Simulation summary

zinc-blende InSb (F-43m), vanadium (V, which isn't a vacancy) on In's site by r2SCAN+rVV10 -> QTAIM charge of the V atom with the defect in the 0 charge state 1.05 e
Mo(110), with half a layer of O in threefold hollows (2×1), C atom (in C12H30HfN3; bonded to 2 H, N and C; one of 6 alike) of reacted Hf(NEt2)4 (split into C12H30HfN3 (on O) and C4H10N (on Mo)), coverage 0.55 per nm² by r2SCAN ΔSCF on r2SCAN+rVV10 geometries (remark: its lab check passed, but had no case like this; other products may be lower) -> C 1s binding energy (referenced to the Fermi level, calibrated to one measured line) 285.46 eV
amorphous gallium-zinc oxide (1:5 Ga:Zn), O atom (bonded to 4 Zn; 3.88 Å from the defect) at interstitial H (charge +1; as a hydroxyl; nearest metals Zn at 2.4 Å, Zn at 2.6 Å, Zn at 3.1 Å, Ga at 3.1 Å and Zn at 3.1 Å) by LAK on r2SCAN geometries (remark: such values missed their lab check; a learned potential made the glass) -> NQCC C_Q for ¹⁷O 3.36 MHz
clean silicon (001) 2×1 surface under an equibiaxial in-plane strain of −1.5%, reaction Ge (second layer) + Si (top layer) → Ge (top layer) + Si (second layer) (direct exchange between the top two layers; the two bonded atoms swap places directly, with no adatom or vacancy to help), slab model with a 2.29 nm² lateral cell by HSE06-D3(BJ)//r2SCAN+rVV10 (remark: not checked against measurements; a bare dimer is flat rather than buckled in some state; its electronic state is in doubt) -> highest minimum-to-saddle barrier 1.61 eV, reverse barrier (largest rise from a minimum to a saddle) 1.80 eV
amorphous In-Ga-Zn-O (In:Ga:Zn = 3:1:1), In atom (bonded to 6 O; 3.95 Å from the defect) at an O vacancy holding two H (charge 0; as two H on metals; the missing O was bonded to 1 In and 2 Ga; nearest metals Ga at 2.0 Å, Ga at 2.2 Å, In at 2.7 Å, In at 3.4 Å and In at 3.6 Å) by r2SCAN (remark: such values missed their lab check, which had only other elements; a learned potential made the glass) -> ¹¹⁵In nuclear quadrupole coupling constant (C_Q) 164 MHz, quadrupolar asymmetry parameter ηQ 0.85
amorphous In-Ga-Zn oxide (In:Ga:Zn = 1:3:6), O atom (bonded to 2 In and 1 Zn; to 2 In and 2 Zn without the defect; 3.93 Å from the defect) at an O vacancy holding one H (charge -1; as H on metal; the missing O was bonded to 1 In, 1 Ga and 2 Zn; nearest metals Zn at 1.6 Å, Zn at 1.8 Å, Ga at 2.2 Å, In at 2.3 Å and Zn at 2.6 Å) by r2SCAN (remark: such values missed their lab check; a learned potential made the glass; it may ionize in a larger cell; metals trap two of the electrons, and in HSE06 such forms are almost never as stable as charge +1) -> NQCC C_Q for ¹⁷O 4.45 MHz, quadrupolar asymmetry parameter ηQ 0.82
COOH* on Si/Ti-terminated Ti₅Si₃(0001) by optB88-vdW//rev-vdW-DF2 (remark: the same calculation in rev-vdW-DF2 missed its lab check; the program warned about an electronic state) -> formation energy relative to H₂O(g), CH₄(g) and H₂(g) -0.03 eV
NH₂/NH-terminated β-Si₃N₄(0001) (6.0 NH₂ nm⁻², 6.0 NH nm⁻²), band of the scissor of NH2 bonded to Si (mixed with the scissor of NH2 bonded to Hf; scissor of NH2 bonded to Hf and Si; 4 modes per cell) at the reacting site after the step N-HfCl(NH2)2* + NH3 → N-Hf(NH2)3* + HCl (earlier: HfCl4 binds at N-H and loses Cl as HCl, then NH3 replaces the grafted group's Cl with NH2, releasing HCl (twice)), computational cell 1.5 nm² in area by PBEsol (remark: not checked against measurements; the product may have lower forms) -> surface-normal component of the infrared intensity per cell 78 km/mol
a single Mn adatom at a B step (with a triangular microfacet) of Pd(111) by transition-state theory on r2SCAN+rVV10 with PBEsol's prefactor (remark: this method missed its lab check on barriers; the slab's magnetism may be an artefact; the prefactor is assumed, and may be tenfold off) -> exchange rate per path for step descent at 25 °C 3e+08 s⁻¹, exchange rate per path for step descent at 100 °C 1.8e+09 s⁻¹, exchange rate per path for step descent at 250 °C 1.4e+10 s⁻¹, exchange rate per path for step descent at 400 °C 4.4e+10 s⁻¹
TiAlN2 (I41/amd), In migration by the interstitial mechanism, an ordered alloy by r2SCAN (remark: not checked against measurements) -> activation energy for migration in three dimensions 3.16 eV, solution energy at the highest saddle point, relative to bulk In 15.98 eV
the reaction HCOOH* → COOH* + H* on Ir(211) precovered with 12.8 F per nm², 1.09 nm² cell by harmonic transition-state theory on r2SCAN+rVV10//rev-vdW-DF2 (remark: the same calculation in rev-vdW-DF2 missed its lab check on clean surfaces' barriers; the layer rearranges into a higher form than its reference, and a lower one may exist) -> log₁₀ of the forward rate constant kf (s⁻¹) at 200 °C 1.8, log₁₀ of the forward rate constant kf (s⁻¹) at 300 °C 3.6, log₁₀ of the forward rate constant kf (s⁻¹) at 400 °C 4.9, 300 °C reverse rate constant per site at unit coverages, log10(k/s⁻¹) 3.8
Pt(111) (clean surface), Hf atom (bonded to 4 Cl, and to 2 Pt of the surface) of intact adsorbed HfCl4, coverage 0.94 × 10¹⁴ cm⁻² by r2SCAN ΔSCF on r2SCAN+rVV10 geometries (remark: its lab check passed, but had no case like this; its calibration, in a metal, may not carry over; less sure for a transition metal in a compound) -> Hf 4f7/2 binding energy (referenced to the Fermi level, calibrated to one measured line) 15.83 eV
Cu (Fm-3m), Co-Co pair (Co on Cu's site), 108-site supercell, 3.58 Å apart, on lattice sites 3.57 Å apart, sharing 4 host neighbours, parallel moments by r2SCAN (remark: not checked against measurements; a lower filling of the d orbitals may be missing) -> energy cost of switching to antiparallel (antiferromagnetic) alignment of the moments 0.019 eV
C-type O₃Y₂, Si-on-Y substitution complexed with a F-on-O substitution (Si_Y–F_O), charge 0, C1 symmetry, local vibrational mode: the 3rd highest of 3 by r2SCAN -> mode kinetic energy fraction on O at 1.71 Å from the defect's Si 0.40, proportion of the vibrational mode's kinetic energy carried by an O neighbour 1.70 Å away from the Si of the defect (greater share of 2 such neighbours) 0.23, proportion of the vibrational mode's kinetic energy localised on the silicon of the defect 0.21, proportion of the vibrational mode's kinetic energy carried by an O neighbour 1.70 Å away from the Si of the defect (lesser share of 2 such neighbours) 0.07, angular deviation from ⟨110⟩ of the motion of the silicon atom in the defect 22 °
surface reaction MoCl₅* + SiCl₃* → MoCl₄* + SiCl₄* on an Mo/Si-terminated (110) slab of tetragonal MoSi₂ by harmonic transition-state theory on RPBE//rev-vdW-DF2 -> log10(kf/s⁻¹) at 200 °C, per site at unit coverages 5.4, log10(kf/s⁻¹) at 300 °C, per site at unit coverages 6.7, log10(kf/s⁻¹) at 400 °C, per site at unit coverages 7.7, 300 °C reverse rate constant per site at unit coverages, log10(k/s⁻¹) 6.1
amorphous In-Ga oxide (In:Ga = 2:1), In atom (with a share of the trapped electrons; neighbours O at 2.10, 2.29, 2.37 and 2.45 Å; H at 2.22 Å; nearest metal Ga at 2.71 Å; 1.76 Å from the defect) at an O vacancy with one H 2.8 Å away (charge -1; as H on metal; the missing O was bonded to 2 In and 2 Ga; the metals nearest to the vacant site are In at 1.8 Å, Ga at 1.9 Å, In at 2.2 Å, Ga at 2.5 Å and Ga at 3.6 Å) by r2SCAN (remark: such values missed their lab check, which had only other elements; a learned potential made the glass; metals trap two of the electrons, and in HSE06 such forms are almost never as stable as charge +1; includes a lasting rearrangement of the glass) -> ¹¹⁵In nuclear quadrupole coupling constant (C_Q) -430 MHz, quadrupolar asymmetry parameter ηQ 0.21
amorphous gallium-zinc oxide (1:2 Ga:Zn), 11 O atoms (those within 4 Å of the defect) at an O vacancy (charge +2; the missing O was bonded to 1 Ga and 2 Zn; nearest metals Zn at 2.4 Å, Ga at 2.4 Å, Zn at 3.0 Å, Zn at 3.2 Å and Zn at 3.5 Å) by r2SCAN (remark: not checked against measurements; a learned potential made the glass; without the cell's charged background, about 0.2 eV higher per unit of positive charge) -> mean initial-state O 1s core-level shift (CLS) in binding energy vs. the same atoms without the defect 0.24 eV
F⁻-induced cleavage of the Si-C bond of SiF₃-CH₂OH in water (cluster model of an as-deposited or plasma-treated low-k film), 3 additional explicit H₂O, etchant at 1 mol L⁻¹, associative reaction path by ωB97M-V/SMD//B3LYP-D4 (remark: this method missed its lab check) -> electronic energy of the reactant complex relative to the isolated reactants -39.7 kJ mol⁻¹, electronic energy of formation of the first intermediate (adduct) from the isolated reactants -106.7 kJ mol⁻¹, E_elec of the Si–O bond-forming transition state TS2 relative to the sum of the isolated reactant energies -83.3 kJ mol⁻¹, electronic energy of the second intermediate (adduct) relative to the isolated reactants -95.2 kJ mol⁻¹, electronic energy at the third saddle point (breaking Si···C bond, transfer of H) with the separated reactants taken as zero 19.9 kJ mol⁻¹, relative electronic energy of the product complex (separated reactants set to zero) -211.2 kJ mol⁻¹
hydroxylated monoclinic HfO2(-111), with 2.3 terminal OH and 2.3 bridging OH per nm², band of the antisymmetric Mo-O stretch of O bonded to Hf and Mo (the higher in wavenumber of 2 such; 2 modes per cell) at the reacting site after the step O-H* + O-MoO2Cl* → (O)2MoO2* + HCl (earlier: MoO2Cl2 binds at O-H and loses Cl as HCl), 1.3 nm² cell by rev-vdW-DF2 (remark: such values missed their lab check in r2SCAN+rVV10; other bonds also changed, which the equation doesn't show; the product may have lower forms) -> intensity-weighted mean harmonic frequency 759 cm⁻¹
In in place of Al close to the boundary between an amorphous Al₂O₃ film and the underlying bixbyite-structure In₂O₃(001), 5.7 Å from interface 1 in a-Al₂O₃, coordinated by 6 O by HISS (remark: one site in one model; shallow levels aren't counted) -> stable charge state across the band gap of bixbyite In₂O₃ 0.00 e
bare tetragonal SrTiO3(001), TiO2-ended, recoil ejection of Sr from the surface, Sr bonded to 12 O atoms of the slab and 1.85 Å lower than the highest atom, initial velocity along the outward normal, 1.21 nm² supercell, T = 0 K by RPBE on r2SCAN geometries (remark: not checked against measurements) -> neutral Sr removal energy at frozen geometry 8.59 eV
MoP (P6̄m2), Bi-on-P substitution (Bi_P) by r2SCAN (remark: not checked against measurements) -> solution energy of Bi relative to bulk Bi and bulk P 4.70 eV
Zr-doped 2H-MoS₂ (P63/mmc, 12.5% of Mo sites substituted, 2.3×10²¹ cm⁻³), bulk layered material, ordered neutral dopants, lattice constants fixed at pristine r2SCAN+rVV10 values, SOC neglected by HSE06 on r2SCAN+rVV10 geometries (remark: not checked against measurements) -> calculated undoped band-gap energy Eg0 1.489 eV
α-cristobalite SiO2(101) with 4.9 single silanols per nm², band of the O-H stretch of weakly hydrogen-bonded OH bonded to Si (one mode per cell) at the reacting site before the step O-Ru(EtCp)* + N2H4 → O-Ru(NHNH2)* + EtCpH (earlier: Ru(EtCp)(dmpd) binds at O-H and loses dmpd as Hdmpd; dmpd = 2,4-dimethylpentadienyl), 1.6 nm² cell by rev-vdW-DF2 (remark: such values missed their lab check in r2SCAN+rVV10) -> ω_harm 3521 cm⁻¹
GaP (F4̄3m), substitutional Si on the P site at the P core of the undissociated 60° dislocation, Burgers vector 1/2⟨110⟩, line along ⟨110⟩, glide plane (111), core structure: glide set, with a 5/7 ring and a single period, one defect per 15.4 Å of line by dielectric-dependent r2SCAN hybrid on r2SCAN geometries (remark: the same calculation in r2SCAN missed its lab check in Si; includes the potential of a charged line, which depends on the cell) -> binding energy to the dislocation (positive = attractive) for a mid-gap Fermi level, charge state +1 at the core and -1 in the bulk 0.92 eV
adsorbed AlI₃ on the Al/Sc-terminated (111) surface of Al₃Sc at a cyclopentadienyl precoverage of 3.0 nm⁻², slab area 2.03 × 10⁻¹⁴ cm² per cell by RPBE//rev-vdW-DF2 (remark: the same calculation in rev-vdW-DF2 missed its lab check on clean surfaces; an adsorbed state may be short-lived; may include a further rebuilding of the surface) -> E_ads (negative if bound) 0.10 eV
reaction RhCl(CO)* → RhCl* + CO* on Si-terminated MnP-type RhSi(011) (axes b < a < c) precovered with 3.8 Cl per nm², slab area 1.58 × 10⁻¹⁴ cm² per cell by harmonic transition-state theory on r2SCAN+rVV10//rev-vdW-DF2 (remark: the same calculation in rev-vdW-DF2 missed its lab check on clean surfaces' barriers; the barrier may be too high, as the path starts above the reactants' lowest state; the saddle has no imaginary mode on a rigid slab) -> log₁₀ of the forward rate constant kf (s⁻¹) at 200 °C 0.3, log₁₀ of the forward rate constant kf (s⁻¹) at 300 °C 2.4, log₁₀ of the forward rate constant kf (s⁻¹) at 400 °C 3.9, 300 °C reverse rate constant per site at unit coverages, log10(k/s⁻¹) 5.2
α-AlF₃(011̄2) carrying one AlF₃ adspecies, ligand transfer F* + TiCl4 → Cl* + TiFCl3, which hands Cl to the added Al atom (originally bonded to 5 F; already with 2 Cl in place of as many F), periodic surface cell, 1.92 nm² in area by r2SCAN+rVV10 (remark: other bonds change too; the product has a lower form) -> zero-point contribution to the reaction energy with reactants and products both at infinite separation -0.02 eV
bare TiN(100), C atom (bonded to H, 2 C and Hf; one of 10 alike) of intact adsorbed HfCp2Cl2, coverage 0.86 per nm² by r2SCAN on r2SCAN+rVV10 geometries (remark: the hole is probably overscreened in this small cell; a charge-transfer final state, so the main line may lie higher) -> QTAIM charge of C in the presence of the core hole, including the hole's charge -1.30 e, number of electrons gained by the adsorbate on core-hole formation from Bader analysis, which overestimates the charge transfer 1.00
gallium and vanadium co-doped ZrO₂, antipolar orthorhombic phase (Pbca), at 6.25% and 6.25% of cation sites, respectively, zero stress, one Zr₂₈Ga₂V₂O₆₄ special quasirandom structure (SQS) by r2SCAN+rVV10 (remark: not checked against measurements) -> shortest cell edge in the pseudocubic setting 4.988 Å, median of the three pseudocubic lattice parameters 5.057 Å, largest of the three pseudocubic cell lengths 5.217 Å
the aqueous conversion of [Mg(C2O4)(OH)(H2O)3]⁻ (octahedral, singlet, ligand bound by 2 carboxyl O) to [Mg(C2O4)(OH)(H2O)]⁻ (tetrahedral, singlet, ligand bound by 2 carboxyl O), balanced by liquid water; ligand, in any protonation state: oxalate by PBE0-D3(BJ)/SMD//B3LYP-D4 with no outer waters (remark: not checked against measurements) -> change in standard Gibbs free energy at 25 °C 7.1 kJ mol⁻¹
initially bare Rh(111), after adsorbing 4.0 Br per nm², 0.75 nm² cell by rev-vdW-DF2//r2SCAN+rVV10 (remark: r2SCAN+rVV10 missed its lab check on level shifts; r2SCAN+rVV10's magnetism here may be an artefact) -> work function 4.88 eV, work function change relative to the unmodified surface -0.56 eV